Computed values

At the HSE06 on r²SCAN geometries level, an O atom (bonded to 1 In, 1 Ga and 2 Zn; 3.17 Å from the defect) at interstitial H (charge +1; as a hydroxyl; nearest metals Zn at 2.4 Å, Zn at 2.4 Å, Ga at 2.7 Å, In at 2.9 Å and Zn at 3.4 Å) in amorphous InGaZnO4 with a low mass density of 4.75 g cm⁻³ (remark: such values missed their lab check; a learned potential made the glass) shows an electric quadrupole coupling constant C_Q of the O-17 nucleus of 2.53 MHz.